rutile-phase TiO₂ containing 1 Pb and 2 Ta in place of Ti atoms per 16 formula units, lowest arrangement found, stress-free, space group P1, the ideal rutile cell's axes a ≤ b, single domain at 0 K and fixed strain
functional: DFT (PBEsol)
remark: the same calculation in r2SCAN+rVV10 missed its lab check; the rutile cell can't hold a distortion that may lower it; seems to include a switch that may be irreversible; the cell is polar, so this may be a frozen ferroelectric's response; the gap is narrow, which makes responses unsure; undoped rutile TiO2 comes out much too soft
effective dielectric constant along the c axis over a ±1 MV/cm field range: 333
P_ind (1 MV/cm, c axis, stiffer polarity): 21.28 μC/cm2
U_stored (1 MV/cm, E ∥ c, stiffer polarity): 9.25 J/cm³
field-induced polarisation along c at 1 MV/cm, softer sense: 37.45 μC/cm2
dielectric energy storage density at 1 MV/cm along the more polarizable of the +c and −c directions: 12.45 J/cm³

polar orthorhombic (Pca21) HfO2 with Sc on 12.5% of the cation sites and compensating vacancies on 3.12% of the O sites, (111) film at 0% biaxial strain, one quasi-random Hf28Sc4O62 cell, lowest unconstrained path found for polarization reversal in 32 formula units
functional: DFT (PBEsol)
remark: not checked against measurements
ferroelectric switching barrier: 31.9 meV per formula unit

added Cr atom in a-InGaZnO₄, charge +3, Fermi level at mid-gap, mean over cells' lowest sites
functional: DD-PBE0 on r2SCAN geometries
remark: not checked against measurements; a learned potential made the glass
solution energy with a gas-phase Cr atom as reference: -8.09 eV

α-cristobalite SiO2(101) with 4.9 F per nm², then modified (added HF: 0.6 per nm²), recoil ejection of H from the surface, kick along the outward normal to the H atom, which has 1 H-O bond to the surface and is outermost, 1.63 nm² cell at 0 K, one trajectory after a recoil of 6.58 eV
functional: r2SCAN molecular dynamics
maximum restoring force on the H atom: 5.50 eV/Å
vertical rise Δz of H at maximum force: 0.53 angstrom
ejection angle from the surface normal as the H clears the surface: 56 degrees
parallel kinetic energy E_∥ of H on clearing the surface: 0.60 eV
kinetic energy E_k of the slab as the hydrogen atom comes free of the surface: 0.14 eV
maximum displacement magnitude among slab atoms when the H recoil has just cleared the surface: 0.22 angstrom

MFM capacitor of P4mm-phase PbTiO₃ (001) with its O-terminated IrO₂(110) top and bottom electrodes shorted, 11 cation planes thick, ending in TiO2, rutile IrO2 strained to fit the film, abrupt single-domain model
functional: PBEsol with a finer k-mesh on r2SCAN+rVV10 geometries
remark: the same calculation in HSE06 missed its lab check; an electrode reconstructed; a band edge is near the Fermi level in r2SCAN+rVV10, so carriers may spill into the film
electron barrier height for polarization directed away from the interface: 1.42 eV
electron injection barrier at the electrode to which the polarization points: 0.97 eV
hole Schottky barrier height with polarization pointing away from the interface: 0.23 eV
φ_Bp at the interface where P points from the film into the electrode: 0.68 eV

reaction Ti(CH3CH(CH3)O)4* → Ti(CH3CH(CH3)O)3(CH3C(CH3)O)* + H* on Si-terminated C54-TiSi2(111) precovered with 4.4 I per nm², 1.82 nm² cell
functional: r2SCAN+rVV10//rev-vdW-DF2
remark: the same calculation in rev-vdW-DF2 missed its lab check on clean surfaces' barriers; it binds differently on the clean surface
ΔE_a,app (covered − clean), with gas-phase reference states: 1.55 eV

bare GaN(10-10), C atom (bonded to 3 C) of intact adsorbed Pt(MeCp)Me3, coverage 1.01 per nm²
functional: r2SCAN+rVV10
remark: partly dissociated, with a bond stretched by over 18%; at best metastable, as a reacted form is lower
lower end of the C–C bond-length range: 1.40 angstrom
maximum bond distance r_max(C–C): 1.49 angstrom
height h above the top non-H atom of the adsorbate-free slab: 3.0 angstrom

cubic yttrium sesquioxide, Cu_{Y} defect, charge -1, spin 1/2, on the Y site with 6 O at a mean 2.28 Å, about C1 symmetry, nucleus: O with 1 Cu at 2.05 Å and 3 Y at 2.24 to 2.33 Å, 2.05 Å from the atom with the most spin
functional: DD-PBE0 on HSE06 geometries
¹⁷O Fermi contact term: -19.3 MHz
A_dip(¹⁷O) (A∥ = A_iso + 2A_dip): -7.54 MHz
¹⁷O C_Q: -3.24 MHz
atomic spin population (Voronoi partitioning): 0.039 electrons